| Compound | Case | Functional | Remark | Result |
|---|---|---|---|---|
| bare (110) surface of rutile GeO2 | etch step *GeBr2 + HBr(g) → *GeBr2-Br + H (on 1 O) (HBr splitting its H-Br bond; once the site has reacted with 2 HBr), computational cell spanning 1.07 nm² in the surface plane | HSE06-D3(BJ)//r2SCAN+rVV10 | not checked against measurements; other bonds change too; sensitive to the slab's thickness; the product isn't quite the equation's | reverse activation barrier 0.43 eV |
| wet chemical oxidation of the Si-Si bond of SiH2(SiH3)-SiH3 (Si cluster model) with aqueous H2O2 | 2 additional explicit water molecules, 1 M etchant, stepwise oxidation | r2SCAN-D4/SMD//B3LYP-D4 | this method missed its lab check | G(reactant complex) − G(separated reactants) at 25 °C 24.5 kJ mol⁻¹; Gibbs free energy change at 25 °C from the separated reactants to transition state 1 (Si-O bond-forming step) 117.3 kJ mol⁻¹; ΔG(INT) vs. separated reactants (bond intact, 25 °C) 104.0 kJ mol⁻¹; Gibbs free energy change from the free reactants to the second transition state (Si–O bond forms as the Si–Si and O–O bonds break) at 25 °C 96.6 kJ mol⁻¹; free energy of the product complex with respect to the isolated reactants at 25 °C -452.4 kJ mol⁻¹ |
| amorphous Ga-Zn mixed oxide with a molar Ga-to-Zn ratio of 1:2 | metal atom (of those within 4 Å) whose 1s level changes most at an O vacancy (charge +2) | HSE06 ΔSCF on r2SCAN geometries | not checked against measurements; a learned potential made the glass; without the cell's charged background, about 0.2 eV higher per unit of positive charge; most sites include a lasting rearrangement of the glass | Zn 2p BE shift vs. the defect-free film's Zn mean (average of 25 Zn sites) 0.54 eV; minimum Zn 2p core-level binding-energy shift over 25 Zn sites (relative to the Zn mean in the defect-free film) -1.05 eV; ΔBE(Zn 2p) relative to the Zn mean in the defect-free film (max of 25 Zn sites) 1.13 eV; average Zn 2p chemical shift for zinc bonded to 3 O (14 sites, relative to the mean zinc binding energy in the defect-free film) 0.77 eV; average Zn 2p chemical shift for zinc bonded to 4 O (11 sites, relative to the mean zinc binding energy in the defect-free film) 0.25 eV |
| sapphire (aluminum oxide) | complex formed by a C substitutional on Al and a C substitutional on Al (C_Al–C_Al), charge +4, Ci symmetry, local vibrational mode: the 2nd highest of 6, shared by the defect's C and C | DFT (r2SCAN) | its lab check passed, but had no case like this | harmonic vibrational frequency 1499 cm-1; wavenumber ν̃ in the harmonic approximation with both defect C atoms labelled with C-13 instead of C-12 1457 cm-1 |
| SnS-type monolayer SnGeS2 with Ge and S in the upper half and Sn and S in the lower half | paraelectric reference structure, lattice constants of the ferroelectric phase | r2SCAN+rVV10 | not checked against measurements | relative energy E_rel with the polar configuration as reference 497.21 meV per 4-atom cell |
| sheet of NbOI2-type NbOFCl, F side up and Cl side down | optimized after seeding polar displacements | r2SCAN+rVV10 | not checked against measurements; another form is lower than the polar one | valence band maximum relative to the vacuum above (at 0.62 of the way from X to S) -6.679 eV; conduction band minimum at Y relative to the top vacuum level -5.926 eV |
| amorphous Ga-Zn mixed oxide with a molar Ga-to-Zn ratio of 5:1 | Ga atom (bonded to 4 O; 3.70 Å from the defect) at two interstitial H from a split H2 (charge 0; as one H on metal and a hydroxyl; the metals nearest to either H are Ga at 1.6 Å, Ga at 2.4 Å, Ga at 2.5 Å, Zn at 2.8 Å and Ga at 3.0 Å) | DFT (r2SCAN) | such values missed their lab check; a learned potential made the glass | quadrupole interaction constant C_Q of the ⁷¹Ga nucleus 23.7 MHz; asymmetry parameter η of the electric field gradient tensor 0.79 |
| non-crystalline In–Ga–Zn oxide with [In]:[Ga]:[Zn] = 3:2:1 | In atom (bonded to 5 O and 1 H; to 6 O without the defect; 2.26 Å from the defect) at an O vacancy holding one H (charge +1; as H on metal; the missing O was bonded to 2 In, 1 Ga and 1 Zn; nearest metals Ga at 1.9 Å, Zn at 2.1 Å, In at 2.3 Å, In at 2.7 Å and In at 3.2 Å) | LAK on r2SCAN geometries | such values missed their lab check, which had only other elements; a learned potential made the glass | nuclear quadrupole interaction constant C_Q(¹¹⁵In) 291 MHz |